We ran HISS on Ru4Fe5Si3 in Imm2, No. 44 (using the Fe5Co4Si3 cell parameters) and found that its D(E) averaged from about 0.4 eV below to about 0.4 eV above EF is 0.121 states/eV per atom, its spin polarization around the Fermi energy is 36.95 % and its highest spin magnetic moment among all atomic sites is 3.358 Bohr magnetons.

We ran DFT-PBEsol on Ni4Fe5Si3 in Imm2, No. 44 and found that its D(E) averaged from about 0.4 eV below to about 0.4 eV above EF is 0.872 states/eV per atom, its spin polarization around the Fermi energy is -44.99 % and its highest spin magnetic moment among all atomic sites is 2.581 Bohr magnetons.

We ran SCAN on Ru2NiAgAl2 in P4mm (at 5 GPa) and found that its D(E) averaged from about 0.4 eV below to about 0.4 eV above EF is 0.762 states/eV per atom.

When CuIr6Ti5 in Immm, No. 71 is calculated with vdW-DF, the D(E) averaged from about 0.4 eV below to about 0.4 eV above EF is 0.740 states/eV per atom.

We ran hybrid DFT (HSE06) on AlZnAgPd in P-43m, No. 215 and found that its D(E) averaged from about 0.4 eV below to about 0.4 eV above EF is 0.243 states/eV per atom.

We ran DFT (r2SCAN) on NiVSi in Pnma, No. 62 and found that its D(E) averaged from about 0.4 eV below to about 0.4 eV above EF is 0.723 states/eV per atom, its shear modulus (VRH average) is 100.3 GPa, its Hill Young's modulus EH is 260.2 GPa, its ν (Hill average) is 0.297, its longitudinal acoustic velocity (polycrystalline average) is 7.383 km s⁻¹ and its vt (polycrystal) is 3.966 km s⁻¹.

When BiAgPdBaSb in Pma2, No. 28 is calculated with DFT (LDA), the D(E) averaged from about 0.4 eV below to about 0.4 eV above EF is 0.405 states/eV per atom.

In the lab, NbO2 (tetragonal, I41/a) shows a shear modulus of 97.19 GPa (296 K, Hill average from single-crystal constants, ultrasonic pulse), a Poisson's ratio of 0.319 (296 K, Hill average from single-crystal constants, ultrasonic pulse) and a longitudinal speed of sound of 7.877 km/s (298 K, Hill average from single-crystal constants, ultrasonic pulse). We ran DFT (r2SCAN) on NbO2 in C2/m and found that its D(E) averaged from about 0.4 eV below to about 0.4 eV above EF is 0.266 states/eV per atom, its shear modulus (VRH average) is 59.40 GPa, its Hill Young's modulus EH is 160.8 GPa, its energy difference ΔE with respect to the I41/a phase is 43.73 meV/atom, its ν (Hill average) is 0.353 and its longitudinal acoustic velocity (polycrystalline average) is 7.159 km s⁻¹.